First-principles data

DFT (r2SCAN) gives Ba3SnTe4Br2 in Cmc21 a G of 9 GPa and a Young modulus of 23 GPa.

DFT (r2SCAN) predicts that intermetallic MgNiGa2Al11 in I4mm has a formation energy from the elements of -0.1 eV atom⁻¹.